Compound	Space group	System	Functional	Remark	Result	expt.
CPbSiSn	P3m1	-	PET-OMat-S (machine-learned potential)	-	cell volume per atom 22.5 Å^3/atom	-
L10 NiZn	-	uniaxial strain ε = +0.5% along [110]	r2SCAN meta-GGA	-	calculated E_gap 0.00 eV	-
Pb2TiSnO6	Pmm2	+1.5% biaxial strain in the (001) plane	DFT (PBEsol)	-	cell volume per atom 13.3 Å^3/atom	-
molybdenum(IV) telluride (MoTe2)	-	nanosheet	DFT (PBE)	-	unit-cell parameter a 3.567 Å; average distance from each atom to its closest neighbor 2.743 Å; vertical distance between the top and bottom atoms 3.624 Å	-
PdTaNbS6	-	sheet	optB86b-vdW	-	vacuum work function 5.66 eV	-
Cl2MoN2W	P-6m2	-	DFT-LDA	doubtful: it includes the strain energy of another functional's geometry	formation energy per atom -0.17 eV atom⁻¹	-
tungstia (WO3)	P21/c	-	revPBE	doubtful: it includes the strain energy of another functional's geometry	formation energy per atom -2.03 eV atom⁻¹	WO3 (monoclinic, P21/c): formation enthalpy = -842.7 kJ/mol (298 K)
Hf2NiRu	P4/mmm	-	AM05	-	calculated E_gap 0.00 eV	-